r2SCAN+rVV10 predicts that Pa3CeSe8 (space group R-3m, rhombohedral) has a Ce 5d orbital occupancy per atom of 1.7, a Ce 4f orbital occupancy per atom of 1.3, a band center ε_4f − EF of occupied Ce states of -0.39 eV, a Pa 6d orbital occupancy per atom of 2.4, a Pa 5f orbital occupancy per atom of 1.8 and a band center ε_5f − EF of occupied Pa states of -1.61 eV.

r2SCAN+rVV10 gives V2CaO2F8 (space group C2/m, monoclinic) a V 3d orbital occupancy per atom of 2.8, a DOS-weighted average of E − E_VBM over occupied V 3d states of -2.76 eV, an O 2p orbital occupancy per atom of 4.3, a DOS-weighted average of E − E_VBM over occupied O 2p states of -1.02 eV, a F 2p orbital occupancy per atom of 5.6 and a DOS-weighted average of E − E_VBM over occupied F 2p states of -2.14 eV.

r2SCAN meta-GGA gives Sn8Au2Pd3 (space group Cmmm, orthorhombic) a Pd 4d orbital occupancy per atom of 9.4, a band center ε_4d − EF of occupied Pd states of -3.46 eV, an Au 5d orbital occupancy per atom of 9.6, a band center ε_5d − EF of occupied Au states of -5.24 eV, a Sn 5s orbital occupancy per atom of 1.6 and a band center ε_5s − EF of occupied Sn states of -7.08 eV.

r2SCAN meta-GGA gives Co8NbY3 (space group R3m, rhombohedral) an Y 4d orbital occupancy per atom of 2.4, a band center ε_4d − EF of occupied Y states of -2.54 eV, a Nb 4d orbital occupancy per atom of 4.3, a band center ε_4d − EF of occupied Nb states of -2.48 eV, a Co 3d orbital occupancy per atom of 7.8 and a band center ε_3d − EF of occupied Co states of -2.29 eV.

r2SCAN meta-GGA predicts that PtRhNi2 (space group I-4m2, tetragonal) has a Ni 3d orbital occupancy per atom of 8.7, a band center ε_3d − EF of occupied Ni states of -2.10 eV, a Rh 4d orbital occupancy per atom of 8.3, a band center ε_4d − EF of occupied Rh states of -2.92 eV, a Pt 5d orbital occupancy per atom of 9.0 and a band center ε_5d − EF of occupied Pt states of -3.91 eV.

r2SCAN meta-GGA gives La2Ni4Ga5 (space group Fmmm) a La 5d orbital occupancy per atom of 2.3, a band center ε_5d − EF of occupied La states of -2.45 eV, a La 4f orbital occupancy per atom of 0.2, a band center ε_4f − EF of occupied La states of -1.64 eV, a Ni 3d orbital occupancy per atom of 8.9 and a band center ε_3d − EF of occupied Ni states of -1.79 eV.

r2SCAN meta-GGA predicts that Bi2PtPd4 (space group C2/m, monoclinic) has a Bi 6p orbital occupancy per atom of 3.0 and a band center ε_6p − EF of occupied Bi states of -4.16 eV.

r2SCAN+rVV10 gives TaAg3S4 (space group P-43m, cubic) an Ag 4d orbital occupancy per atom of 9.7, a DOS-weighted average of E − E_VBM over occupied Ag 4d states of -3.70 eV, a Ta 5d orbital occupancy per atom of 3.8, a S 3p orbital occupancy per atom of 4.7 and a DOS-weighted average of E − E_VBM over occupied S 3p states of -3.16 eV.

r2SCAN meta-GGA gives lanthanum tantalum oxynitride (LaTaON2) (space group P2_1/c, monoclinic) a La 5d orbital occupancy per atom of 1.2, a DOS-weighted average of E − E_VBM over occupied La 5d states of -2.94 eV, a La 4f orbital occupancy per atom of 0.2, a DOS-weighted average of E − E_VBM over occupied La 4f states of -1.84 eV, a Ta 5d orbital occupancy per atom of 2.5 and a DOS-weighted average of E − E_VBM over occupied Ta 5d states of -3.62 eV.

r2SCAN meta-GGA predicts that Ni6Sr2B (space group Fm-3m, cubic) has a Ni 3d orbital occupancy per atom of 9.0, a band center ε_3d − EF of occupied Ni states of -1.33 eV, a B 2p orbital occupancy per atom of 2.9 and a band center ε_2p − EF of occupied B states of -3.62 eV.

r2SCAN meta-GGA predicts that BiZrHf2 (space group P2_1/m, monoclinic) has a Bi 6p orbital occupancy per atom of 3.7 and a band center ε_6p − EF of occupied Bi states of -3.69 eV.

r2SCAN+rVV10 gives Sb2Po2Se (space group R-3m, rhombohedral) a Sb 5s orbital occupancy per atom of 1.9, a band center ε_5s − EF of occupied Sb states of -8.92 eV, a Sb 5p orbital occupancy per atom of 2.7, a band center ε_5p − EF of occupied Sb states of -3.78 eV, a Po 6p orbital occupancy per atom of 4.1 and a band center ε_6p − EF of occupied Po states of -2.75 eV.

r2SCAN meta-GGA predicts that PtNi3LaB (space group P6/mmm, hexagonal) has a Pt 5d orbital occupancy per atom of 9.0, a band center ε_5d − EF of occupied Pt states of -3.17 eV, a B 2p orbital occupancy per atom of 2.7 and a band center ε_2p − EF of occupied B states of -4.30 eV.

r2SCAN meta-GGA gives Ba2Pd2Ag (space group Immm) a Ba 5p orbital occupancy per atom of 6.0, a band center ε_5p − EF of occupied Ba states of -14.16 eV, a Pd 4d orbital occupancy per atom of 9.6, a band center ε_4d − EF of occupied Pd states of -2.66 eV, an Ag 4d orbital occupancy per atom of 9.9 and a band center ε_4d − EF of occupied Ag states of -5.01 eV.

r2SCAN+rVV10 predicts that BaHgSn2Br8 (space group P-1) has a Ba 5p orbital occupancy per atom of 6.0, a DOS-weighted average of E − E_VBM over occupied Ba 5p states of -12.27 eV, a Hg 5d orbital occupancy per atom of 9.9, a DOS-weighted average of E − E_VBM over occupied Hg 5d states of -6.37 eV, a Sn 5s orbital occupancy per atom of 1.9 and a DOS-weighted average of E − E_VBM over occupied Sn 5s states of -4.75 eV.

r2SCAN+rVV10 predicts that KCu2NbSe4 (space group Ama2) has a K 3p orbital occupancy per atom of 6.0, a DOS-weighted average of E − E_VBM over occupied K 3p states of -14.14 eV, a Cu 3d orbital occupancy per atom of 9.7, a DOS-weighted average of E − E_VBM over occupied Cu 3d states of -2.31 eV, a Nb 4d orbital occupancy per atom of 4.2 and a Se 4p orbital occupancy per atom of 4.6.